Calculated properties

Ti substituting for Si at the coincidence interface of C54 TiSi2(001) with N-terminated TiN(111) (one antisite atom per 1.38 nm², matched at 7:19 surface cells, rotated by 4.2°, TiN strained by -3.1% and -3.6%, with a the shortest axis and c the longest) was studied in DFT-PBEsol (remark: the same calculation in r2SCAN missed its lab check; an idealized interface, with no sites tried inside the TiN; the fracture surfaces are metastable; the conductor would break within itself first), where its Rice–Wang cohesion change ΔW$_{sep}$ per antisite atom on the TiSi$_{2}$ fracture surface (negative means embrittling, positive means strengthening) equals 1.71 eV.